First-principles data

Compound & Case & Theory & Remark & Result \\
\hline
gas-phase dissociative ionization e⁻ + GeCl2(NEtMe) → GeCl2 + NEtMe⁺ (rearranged) + 2 e⁻ & - & r2SCAN-D4//ωB97X-D3(BJ) & not checked against measurements & thermochemical onset at 0 K 6.60 eV \\
bare Si(100) slab with p(2×2) dimer buckling & Br atom (in Br3Ti; bonded to Ti, and to Si of the surface; one of 2 alike) of reacted TiBr4 (split into Br3Ti (on Si) and Br (on Si)), adsorption density 0.85 nm⁻² & PBEsol ΔSCF on r2SCAN+rVV10 geometries & its lab check passed, but had no case like this; other products may be lower & Br 3d5/2 XPS peak position on a binding-energy scale zeroed at the adsorbate-free surface's vacuum level and calibrated with one measured line 74.81 eV \\